First-principles data

- one Cu adatom on TiN(111) fully covered with NH at the bulk-continuation N sites: r²SCAN+rVV10 (remark: an idealized termination) shortest distance to an N atom at the transition state of the lowest-barrier hop 2.07 Å, zTS − z_top(clean) for the lowest-barrier hop 0.20 Å, Bader charge at the transition state for the most favourable hop 0.51 e, abs(ms) of the adatom from Hirshfeld partitioning, saddle point of the lowest-barrier hop 0.00 μB
- Ta adatom on bare AlN(10-10): r²SCAN+rVV10 shortest distance to an N atom at the transition state of the lowest-barrier hop 1.81 Å, zTS − z_top(clean) for the lowest-barrier hop 1.72 Å, Bader charge at the transition state for the most favourable hop 0.29 e, abs(ms) of the adatom from Hirshfeld partitioning, saddle point of the lowest-barrier hop 2.12 μB
- single Ru atom adsorbed on the pristine β-Si3N4(0001) surface: r²SCAN+rVV10 (remark: the surface is metastable, as it has a lower form) nearest-neighbor N distance at the lowest-energy site 2.05 Å, adsorption height at the most stable site, measured from the clean surface's topmost atom 0.33 Å, Bader partial charge at the energetically preferred site 0.53 e, absolute Hirshfeld spin moment of the adatom at its most stable site 1.96 μB
- a single Mo adatom on bare GaN(10-10): r²SCAN+rVV10 (remark: the adatom is metastable, as it's lower once it enters or rearranges the surface) nearest-neighbor N distance at the lowest-energy site 2.05 Å, adsorption height at the most stable site, measured from the clean surface's topmost atom 1.39 Å, Bader partial charge at the energetically preferred site 0.85 e, absolute Hirshfeld spin moment of the adatom at its most stable site 2.38 μB